compound, case, theory, remark, result
"GaN (wurtzite), Lu content 16.7% of cation sites", "(0001) film, in-plane biaxial strain +2%, a single quasi-random Ga₄₀Lu₈N₄₈ configuration, best (lowest) unconstrained path found for reversing P in 48 f.u.", HSE06 on r2SCAN+rVV10 geometries, -, computed band gap E_g (at the transition state) 2.7 eV
"orthorhombic antipolar HfO₂ (space group No. 61, Pbca) containing magnesium on 3.12% of its cation sites and charge-balancing oxygen vacancies on 1.56% of its O sites", "coherent with the (001) plane of the polar phase at +1% biaxial strain, in its own most stable orientation, one SQS supercell (Hf₃₁MgO₆₃)", HSE06 on r2SCAN+rVV10 geometries, not checked against measurements, computed band gap E_g (counting any defect levels) 5.5 eV
a (110) superlattice of perovskite SrTiO3 and CaTiO3, "1 and 1 cation planes in turn, stress-free, space group P42mc", LDA, not checked against measurements, computed band gap E_g 2.3 eV
polar orthorhombic (Pca21) Hf0.5Zr0.5O2 with Ga on 9.38% of the cation sites and V on 9.38% of the cation sites, "stress-free, one quasi-random Hf13Zr13Ga3V3O64 cell", r2SCAN+rVV10, not checked against measurements, computed band gap E_g (counting any defect levels) 2.1 eV